Simulation summary

[r2SCAN+U+rVV10] Mo(SO4)2 (#2): m_e* at 4° from b = 5.0 mₑ, electron effective mass at 5° from the a axis = 5.5 mₑ
[DFT-r2SCAN] CaIrInSn (#12): nearest-neighbour Ir–Sn distance = 2.70 Å, nearest-neighbour Ir–In distance = 2.77 Å, nearest-neighbour Ca–Ir distance = 3.00 Å
[DFT-r2SCAN] Sr2LaNp3N8 (#8): V/N = 17.6 Å³/atom
[r2SCAN+rVV10] K2SrCeTe4 (#10): average net Bader charge per K atom = 0.80 e, average net Bader charge per Sr atom = 1.47 e, average net Bader charge per Ce atom = 1.73 e, average net Bader charge per Te atom = -1.20 e